Calculated properties

aqueous cleavage of the Si-Si bond of Si(OH)F-Si on an edge of a ten-atom cage cut from silicon and capped with H, as on a (100) face (a cluster model of silicon) by acid hydrolysis with H3O⁺, plus 3 explicit H2O, etchant conc. 1 M, proceeding associatively by r2SCAN-D4/SMD//B3LYP-D4 (remark: this method missed its lab check; in ωB97M-V/SMD it lies below a neighboring minimum, so is no barrier from that side; probably too high, as the hydronium must stay beside the bond) → G(TS2) − G(separated reactants) for H transfer at 25 °C 84.6 kJ mol⁻¹, fourth transition-state free energy with respect to infinitely separated reactants (2 hydrogen transfers, 25 °C) 93.6 kJ mol⁻¹
zinc-blende SZn in F-43m, Fe interstitial by DFT (r2SCAN) → distance between Fe and its nearest neighbor S in the +3 charge state 2.27 Å, distance between Fe and its nearest neighbor S in the +2 charge state 2.32 Å, distance between Fe and its nearest neighbor S in the +1 charge state 2.33 Å, distance between Fe and its nearest neighbor S in the 0 charge state 2.23 Å
gaseous SiH3(NEt2), name: (diethylamino)silane by binary-encounter-Bethe (BEB) theory on G0W0 levels//ωB97X-D3(BJ) (remark: not checked against measurements) → total ionization cross section at an incident electron energy of 70 eV 18.6 Å², total ionization cross section at an incident electron energy of 100 eV 17.9 Å², total ionization cross section at an incident electron energy of 200 eV 13.9 Å², total ionization cross section at an incident electron energy of 500 eV 8.05 Å², total ionization cross section at an incident electron energy of 1000 eV 4.85 Å²
cubic ordered AlSb0.125As0.875 in F-43m, W interstitial, ordered alloy by DFT (r2SCAN) (remark: the spin is unsure; a lower state may be missing) → unpaired-spin count for q = +2 2, unpaired-spin count for q = +1 1, unpaired-spin count for q = 0 0.0, W local moment for q = +2 (PAW sphere) 1.34 μB, W local moment for q = +1 (PAW sphere) 0.66 μB
silicon dangling bond (three carbon neighbors) with added oxygen near the interface between SiO2 and the polar faces of 4H-SiC (model 3), interface 1 (SiO2 on the silicon face, (0001), of 4H-SiC), 0.7 Å into the 4H-SiC by hybrid DFT (HSE06) (remark: one site in one model; the site was built around H, so may be tight; a lower structure may be missing; the passivant also bonds to other atoms; the defect moves or rebonds away from this site; not checked against measurements) → binding energy of O relative to a free O atom (positive if bound), charge state +1 before and after binding 3.26 eV, binding energy relative to an isolated O atom (positive if bound) with the Fermi level at the 4H-SiC valence band maximum 3.26 eV
a bilayer of GaSe-type GaInS2 (S-In-Ga-S from the bottom) on HfSe2 in AbC BaaB stacking, sites lettered from the bottom, anions in capitals, strained to a common lattice by rev-vdW-DF2 (remark: not checked against measurements; sensitive to the choice of valence shells) → energy relative to AbC AccA stacking 13.02 meV per unit cell, interlayer spacing d (between the facing atomic planes) 3.081 Å
hexagonal B2Ta in P6/mmm, Fe diffusing interstitially by optB86b-vdW on r2SCAN geometries (remark: not checked against measurements) → in-plane migration barrier, (001) plane 2.79 eV, upper bound on the migration barrier for three-dimensional diffusion 3.13 eV, dissolution energy of Fe at the rate-limiting saddle point (reference: bulk iron) 7.04 eV, relative energy of the true interstitial configuration, referenced to the most stable configuration with the atom on a host site 2.59 eV, direct interstitial hopping barrier (no intermediate substitutional configuration) 0.20 eV
Al/Ru-terminated RuAl(110) with adsorbed CH3Cl by optB88-vdW//rev-vdW-DF2 (remark: the same calculation in rev-vdW-DF2 missed its lab check on binding energies) → harmonic Gibbs free energy of adsorption at 10 Pa and 200 °C 0.39 eV, harmonic Gibbs free energy of adsorption at 10 Pa and 300 °C 0.61 eV, harmonic Gibbs free energy of adsorption at 10 Pa and 400 °C 0.82 eV
Ge(100)-(2×1) surface with every surface dimer terminated by one H per atom, etch step (*Ge)GeF3 + F(g) → *Ge• + GeF4(g) (F• breaking the last Ge-Ge back bond; once the site has reacted with 2 HF), 1.28 nm² supercell by rev-vdW-DF2//r2SCAN+rVV10 (remark: not checked against measurements) → reaction energy from the separated reactants to the separated products -2.87 eV
the reaction H2O* → OH* + H* on Rh(211) precovered with 1.7 (MeCp) per nm², 1.78 nm² cell by optB88-vdW//rev-vdW-DF2 (remark: the same calculation in rev-vdW-DF2 missed its lab check on clean surfaces' barriers; the layer has a lower arrangement that the search missed; counts from the reactant's rearranged layer) → reverse barrier height, Eb,rev, from products at infinite separation on the surface 1.33 eV
SiO2(101) surface in the α-cristobalite phase with a silanol number of 4.9 OH/nm² (single silanols), etch step (*O)3SiF + Cl2(g) → (*O)2SiClF + *OCl (Cl2 breaking the Si-O back bond), cell area 1.63 nm² by transition-state theory on rev-vdW-DF2//r2SCAN+rVV10 (remark: r2SCAN+rVV10 missed its lab check on barriers; a lower path may exist) → log10 of the reaction rate per free site in s⁻¹ from the gas phase at 1 Torr and 25 °C -46.3, log10 of the reaction rate per free site in s⁻¹ from the gas phase at 1 Torr and 250 °C -25.3, log10 of the reaction rate per free site in s⁻¹ from the gas phase at 1 Torr and 600 °C -14.0, base-10 logarithm of the first-order rate constant in s⁻¹ for reaction of the adsorbed reactant at 25 °C -41.8, base-10 logarithm of the first-order rate constant in s⁻¹ for reaction of the adsorbed reactant at 250 °C -18.6, base-10 logarithm of the first-order rate constant in s⁻¹ for reaction of the adsorbed reactant at 600 °C -6.2
reaction HfCp2Cl2* + SiCl3* → HfCp2Cl* + SiCl4* on Si-terminated HfSi(210) (axes b < c < a) by rev-vdW-DF2 (remark: this method missed its lab check; only an estimate, as no saddle converged; further bonds break past the saddle; the top lies below the separated reactants or products) → activation energy Ea (reference: reactants adsorbed separately) 1.41 eV
GaAlAs2 (P-4m2) with a substitutional Te concentration of 6.8×10²⁰/cm³ (3.12% of As lattice sites), ordered alloy, neutral dopants in a periodic supercell, undoped r2SCAN lattice parameters, without SOC by TASK on r2SCAN geometries (remark: the same calculation in HSE06 missed its lab check) → m*e,opt of the undoped host in the RBA at matched carrier density 0.337 m_0, bare plasma frequency ωp of the pristine host under rigid-band n-type doping to the same carrier density 1.67 eV
the reaction Ru(CH2CHCHCH2)(PhEt)* → Ru(CH2CHCHCH2)* + PhEt* on Ru(10-15) precovered with 5.9 O per nm², 1.69 nm² cell, PhEt: ethylbenzene by optB88-vdW//rev-vdW-DF2 (remark: the same calculation in rev-vdW-DF2 missed its lab check on clean surfaces' barriers; the layer rearranges into a higher form than its reference, and a lower one may exist; the search may have missed a lower arrangement of the layer; a lower path, on which other bonds change too, may exist; only an estimate, as no saddle converged) → reaction barrier measured from the adsorbed reactant 0.40 eV, transition-state energy relative to the gas-phase reactant -2.57 eV
monoclinic P21/c HfO2 with 6.25% cation-site Ag doping and 4.69% of O sites vacant for charge compensation, no applied stress, one SQS realization with cell contents Hf30Ag2O61 by DFT (r2SCAN) (remark: not checked against measurements) → total energy difference with respect to the polar Pca2_1 polymorph -52.9 meV per formula unit
isolated slab with 2 metal-atom layers built from bulk antipolar Pbca Hf0.5Zr0.5O2 in the (001) orientation, Miller indices referred to a 10.0 × 5.2 × 5.1 Å cell, alternating Hf and Zr planes, clean surface by r2SCAN+rVV10 (remark: not checked against measurements; the film left that phase as it relaxed, and what it became depends on the search; the k-mesh can miss a band edge) → ionization energy averaged over both surfaces 8.13 eV, mean of the top- and bottom-surface EAs 3.00 eV, calculated E_gap (counting any surface states) 5.13 eV
N diffusion along the Σ17 (410)[001] symmetric tilt grain boundary in fcc Cu by DFT (r2SCAN) (remark: this method missed its lab check) → activation energy Q for diffusion parallel to [001], incl. any defect formation 0.61 eV, activation energy Q for diffusion parallel to [1-40], incl. any defect formation 1.49 eV, activation energy in the easiest direction minus the bulk value -0.47 eV, activation energy in the easiest direction minus the bulk value, plus the segregation energy -1.54 eV
alpha-Al2O3 in R-3c, C on O's site next to Ga on Al's site, charge 0, spin 1, about C1 symmetry, nucleus: O with 4 Al at 1.86 to 1.99 Å, 2.73 Å from the atom with the most spin, mean of 2 alike by r2SCAN on HSE06 geometries (remark: in a test radical the isotropic part was over 25% off the all-electron value) → isotropic hyperfine parameter a for ¹⁷O -13.1 MHz, ¹⁷O dipolar hyperfine coupling T (A∥ = a_iso + 2T) -3.60 MHz
SiMe4 adsorbed on GaN(0001), with NH2 on three in four of the top Ga atoms and NH3 on the rest, coverage 0.95 × 10¹⁴ cm⁻², molecular state by rev-vdW-DF2//r2SCAN+rVV10 (remark: not checked against measurements; the slab has an unscreened polarization field) → E_ads (negative for stable adsorption) -0.31 eV
gas-phase addition W((CH3)3CN)2(N(CH3)2)2 + SiH2Cl2 → W(SiH2ClNC(CH3)3)((CH3)3CN)(N(CH3)2)2Cl by transition-state theory with Eckart tunneling on ωB97M-V//ωB97X-D3(BJ) (remark: not checked against measurements; may be far slower at low pressure) → common logarithm of the limiting high-pressure reaction probability per collision at 100 °C -11.5, common logarithm of the limiting high-pressure reaction probability per collision at 200 °C -10.6, common logarithm of the limiting high-pressure reaction probability per collision at 300 °C -10.0, common logarithm of the limiting high-pressure reaction probability per collision at 400 °C -9.6
bixbyite In2O3 in Ia-3, interstitial O neighboring Ga on the In site, most favourable atomic arrangement for each defect charge by DD-r2SCAN (remark: not checked against measurements) → lowest of the three principal elastic dipole components, charge +2, Fermi level pinned to the VBM (positive = lattice dilation) 1.8 eV, middle principal elastic dipole moment at charge +2, Fermi level at VBM (sign convention: positive expands the crystal) 4.6 eV, largest principal value of the elastic dipole tensor in charge state +2 with the Fermi level at the VBM (positive for lattice expansion) 14.3 eV
reaction AlH3(N(CH3)3)* → AlH2(N(CH3)3)* + H* on Al/Ir-terminated IrAl(110) precovered with 2.9 PF3 per nm², supercell area of 1.02 nm² by harmonic transition-state theory on rev-vdW-DF2 (remark: this method missed its lab check on clean surfaces' barriers; a bond is so stretched that an adsorbate may be little more than its pieces; it may split as it lands; may be too fast, as any rise to the separated fragments isn't counted) → log10 k_fwd (s⁻¹) at 200 °C 11.1, log10 k_fwd (s⁻¹) at 300 °C 11.4, log10 k_fwd (s⁻¹) at 400 °C 11.6
single sulfur adatom on bare TiN(111) ending in Ti by rev-vdW-DF2 (remark: the program warned about an electronic state) → nearest Ti neighbor distance at the minimum-energy binding site 2.42 Å, vertical adatom height in the most favourable adsorption site, referenced to the clean surface's outermost atom 1.74 Å, Bader charge at the most stable site -1.13 e, magnitude of the adatom's Hirshfeld magnetic moment (spin only) at the lowest-energy site 0.04 μB
4H-CSi, Si vacancy defect neighboring Ga on the Si site, both defect sites at hexagonal (h) Si positions, net magnetization 1 μB in charge state 0 and 2 μB in charge state -1, with charge state -1 in a metastable structure by hybrid DFT (HSE06) (remark: the same atoms are lower as another defect; may be a broken-symmetry spin state; the spin is unsure; the pair isn't bound at some charges) → configuration coordinate displacement ΔQ for the 0/-1 transition 0.90 amu^½ Å, maximum atomic displacement between charge states 0 and -1 0.16 Å
missing oxygen atom near the interface of o-HfO2(100) on a-SiO2, 2-coordinated site (all Si) in amorphous SiO2, 1.9 Å away from interface 1 by TASK (remark: one site in one model; a metastable level in HSE06; the defect moves or rebonds away from this site; not converged with the cell's size; the same calculation in HSE06 missed its lab check) → Et − EV (+2/+1, o-HfO2) 3.85 eV
the gas-phase oxidative addition MoBr4 + CH4 → MoH(CH3)Br4 by PW6B95-D3(BJ) on a saddle from the learned potential OrbMol-v2 (remark: not checked against measurements; DFT didn't confirm this saddle) → relative electronic energy of the TS, triplet path, referenced to infinitely separated reactants 328.2 kJ mol⁻¹
a-InZnO (In:Zn = 1:2), O atom (of those within 4 Å) whose 1s level changes most at an O vacancy holding two H (charge 0) by DFT (r2SCAN) (remark: such values missed their lab check; a learned potential made the glass; some sites include a lasting rearrangement of the glass) → average magnitude of C_Q = e²qQ/h for ¹⁷O across 8 sites 3.62 MHz, smallest absolute ¹⁷O quadrupole coupling constant C_Q among 8 sites 1.64 MHz, max abs(C_Q) of ¹⁷O over 8 sites 5.68 MHz, SD (1σ) of abs(C_Q) for ¹⁷O over 8 sites 1.26 MHz, mean magnitude of the ¹⁷O quadrupolar coupling constant C_Q over the 3 sites coordinated by 2 In and 1 Zn 4.28 MHz, mean magnitude of the ¹⁷O quadrupolar coupling constant C_Q over the 3 sites coordinated by 2 In and 2 Zn 2.81 MHz
hexagonal La2O3 in P-3m1, N on O's site next to N on O's site, charge -1, spin 1/2, on the O site with 6 La at a mean 2.73 Å and the O site with 4 La at a mean 2.39 Å, about Cs symmetry, nucleus: La with 6 O at 2.37 to 2.86 Å and 1 N at 2.39 Å, 5.08 Å from the atom with the most spin by r2SCAN on HSE06 geometries (remark: this charge is never the stable one) → atomic spin population (Voronoi partitioning) 0.004 electrons
gaseous Co(tBu-dad)2, name: bis(1,4-di-tert-butyl-1,4-diazabutadiene)cobalt by ωB97M-V//ωB97X-D3(BJ) (remark: spin-contaminated) → contribution of nitrogen 2p atomic orbitals to the molecular orbital that loses an electron on vertical ionization 47 %, contribution of carbon 2p atomic orbitals to the molecular orbital that loses an electron on vertical ionization 43 %, contribution of cobalt 3d atomic orbitals to the molecular orbital that loses an electron on vertical ionization 5 %, rms radius of the hole orbital for vertical ionization 1.9 Å
gaseous LaHEt2, name: diethylhydridolanthanum by binary-encounter-Bethe (BEB) theory on G0W0 levels//ωB97X-D3(BJ) (remark: not checked against measurements) → total ionization cross section at an incident electron energy of 50 eV 19.8 Å², total ionization cross section at an incident electron energy of 70 eV 20.2 Å², total ionization cross section at an incident electron energy of 100 eV 19.1 Å², total ionization cross section at an incident electron energy of 200 eV 14.6 Å², total ionization cross section at an incident electron energy of 500 eV 8.29 Å², total ionization cross section at an incident electron energy of 1000 eV 4.96 Å²
amorphous W72Si18C10, melt-quenched by r2SCAN on PBEsol geometries (remark: a learned potential made the glass) → approx. PDOS_W(EF)/ΣPDOS(EF) 97 %, approx. PDOS_Si(EF)/ΣPDOS(EF) 2 %, approx. PDOS_C(EF)/ΣPDOS(EF) 1 %
reaction Ni(Cp)* + H* → Ni* + CpH* on Al-terminated Ni2Al3(10-11) by RPBE//rev-vdW-DF2 (remark: the saddle is only one stage's, and another may be higher; DFT didn't follow the whole path) → activation energy Ea (reference: reactants adsorbed separately) 2.53 eV